First-principles data

We ran DFT-PBEsol on a (100)-oriented tetragonal ordered CdS₀.₂Se₀.₈ surface (space group I-4) (19.1 Å film) and found that its electron affinity is 5.04 eV.

We ran rev-vdW-DF2 on Ag substituting for Pb in alpha-PbO (space group P4/nmm) (25% Ag) and found that its calculated widest gap near the Fermi level is 0.583 eV and its calculated gap between filled and empty levels is 0.000 eV. In the lab, undoped PbO (tetragonal, P4/nmm) shows a band gap of 1.9 eV (indirect).